Crystal	Space group	Case	Theory	Result
Se8 Ti1 Zr3	Pmm2	2D slab, 2 layers	r2SCAN+D3(BJ)	nearest-neighbor distance averaged over all atoms 2.561 Å; thickness between the outermost atoms 14.06 Å; mean spacing of neighbouring layers 7.978 Å
Mg1 O5 Zn4	Imm2	-	DFT-PBEsol	Voigt–Reuss–Hill shear modulus 40.65 GPa; E_Hill 111.1 GPa; Poisson's ratio (Hill) 0.367; longitudinal sound velocity vl (polycrystalline) 6.126 km/s; polycrystalline transverse sound velocity 2.808 km/s; θD from the mean sound velocity 414.0 K